DFT results

Within r²SCAN+SOC, CaLa9Y2 in P4/mmm is found to have an electronic DOS in a window of about ±0.4 eV centered on the Fermi energy of 1.468 states/eV per atom.
Within DFT (PBEsol), PtAgCu2 in P4/mmm, No. 123 is found to have an electronic DOS in a window of about ±0.4 eV centered on the Fermi energy of 0.428 states/eV per atom.